Simulation summary

| Crystal | Space group | Case | Method | Remark | Result |
|---|---|---|---|---|---|
| orthorhombic tridymite (SiO2) | C2221 | - | revPBE | doubtful | directional harmonic mean hole mass ⟨1/m$_{h}$*⟩⁻¹ 2.239 m0 |
| SrMgGe | F-43m | - | vdW-DF-cx | - | directional harmonic mean hole mass ⟨1/m$_{h}$*⟩⁻¹ 1.837 m0; VRH shear modulus G 18.11 GPa; isotropic Young's modulus in the Voigt–Reuss–Hill (VRH) scheme 46.53 GPa; C$_{11}$ 82.93 GPa; C$_{12}$ 12.53 GPa |
| In$_{2}$GaP$_{3}$ | #156 | +1.5% biaxial (0001) strain at constant perpendicular cell length | PBEsol | - | directional harmonic mean hole mass ⟨1/m$_{h}$*⟩⁻¹ 0.135 m0; ΔE vs. the undeformed cell 5.236 meV atom⁻¹; mean in-plane stress σ$_{∥}$ (positive = tensile) 2.366 GPa |
| Ca$_{2}$LuTaO$_{6}$ | #123 | - | rev-vdW-DF2 | doubtful | directional harmonic mean hole mass ⟨1/m$_{h}$*⟩⁻¹ 0.647 m0 |
| GeSi3 | Cm | +0.5% uniaxial strain along [100] | LDA | - | directional harmonic mean hole mass ⟨1/m$_{h}$*⟩⁻¹ 0.182 m0 |
| In$_{2}$GaAlO$_{6}$ | #8 | +1% (001) biaxial strain | PBEsol | - | directional harmonic mean hole mass ⟨1/m$_{h}$*⟩⁻¹ 2.659 m0; ΔE vs. the undeformed cell 1.444 meV atom⁻¹; mean in-plane stress σ$_{∥}$ (positive = tensile) 2.215 GPa |
| LaAlTa$_{2}$O$_{8}$ | #3 | - | PBE | - | directional harmonic mean hole mass ⟨1/m$_{h}$*⟩⁻¹ 2.250 m0 |
| InGa$_{3}$Se$_{4}$ | #156 | -1.5% (0001) biaxial strain | PBE+D3(BJ) | - | directional harmonic mean hole mass ⟨1/m$_{h}$*⟩⁻¹ 0.228 m0; ΔE vs. the undeformed cell 3.912 meV atom⁻¹; mean in-plane stress σ$_{∥}$ (positive = tensile) -1.599 GPa |